DFT results

With LAK on r2SCAN geometries, we obtain for a Ga atom (bonded to 4 O; 3.95 Å from the defect) at an O vacancy (charge 0; the missing O was bonded to 1 In and 2 Ga; nearest metals Ga at 1.6 Å, Ga at 1.7 Å, In at 2.0 Å, Ga at 3.0 Å and Ga at 3.3 Å) in amorphous In-Ga-Zn oxide (In:Ga:Zn = 1:4:1) (remark: such values missed their lab check; a learned potential made the glass) a ⁷¹Ga QCC (C_Q) of 17.7 MHz.